## ordered KBr$_{0.25}$Cl$_{0.75}$ (Pm$\bar{3}$m)
DFT (LDA) results
remark: doubtful: it includes the strain energy of another functional's geometry
ΔE$_{mix}$ vs. Fm$\bar{3}$m KCl and Fm$\bar{3}$m KBr: 8.640 meV/atom

## ordered KBr$_{0.5}$Cl$_{0.5}$ (P4/mmm)
revPBE+D3(BJ) results
remark: doubtful: it includes the strain energy of another functional's geometry
ΔE$_{mix}$ vs. Fm$\bar{3}$m KCl and Fm$\bar{3}$m KBr: 9.939 meV/atom